When a recoiling N atom in BN (F-43m) (bonded to 4 B, 184-atom cell at 0 K, kicked along [0.75 0.4 1], 54° from pointing at a bonded neighbour, on a line that passes 0.9 Å from the N atom 2.4 Å ahead) is calculated with r2SCAN molecular dynamics (remark: not checked against measurements; from the kinematics of one head-on collision with a free atom), the minimum Xe ion energy to give the threshold recoil (for any lasting damage) is 89.3 eV and the minimum electron energy to give the threshold recoil (for any lasting damage) is 170 keV.
We ran r2SCAN molecular dynamics on a knocked-on gallium atom in GaP (F-43m) (PKA bonded to 4 P, 144-atom supercell, T = 0 K, recoil about 3° off [111] and 3° from the direction to a bonded neighbor, impact parameter 0.1 Å with the P atom 2.4 Å ahead) (remark: not checked against measurements; from the kinematics of one head-on collision with a free atom) and found that its minimum Xe ion energy to give the threshold recoil (for any lasting damage) is 15.1 eV and its minimum electron energy to give the threshold recoil (for any lasting damage) is 329 keV.
We ran r2SCAN molecular dynamics on a recoiling As atom in AlAs (F-43m) (bonded to 4 Al, 144-atom cell at 0 K, kicked along [0.32 -0.48 1], 26° from pointing at a bonded neighbour, on a line that passes 1.1 Å from the Al atom 2.2 Å ahead) (remark: not checked against measurements; from the kinematics of one head-on collision with a free atom) and found that its minimum Xe ion energy to give the threshold recoil (for any lasting damage) is 19.5 eV and its minimum electron energy to give the threshold recoil (for any lasting damage) is 432 keV.
We ran r2SCAN molecular dynamics on a knocked-on antimony atom in AlSb (F-43m) (struck atom coordinated to 4 Al, 144 atoms per cell, 0 K, momentum transfer along [-0.08 -1 -0.75], 33° off the direction to a bonded atom, Sb lying 4.3 Å downrange at a lateral offset of 0.7 Å) (remark: not checked against measurements; from the kinematics of one head-on collision with a free atom) and found that its minimum Xe ion energy to give the threshold recoil (for any lasting damage) is 23.7 eV and its minimum electron energy to give the threshold recoil (for any lasting damage) is 756 keV.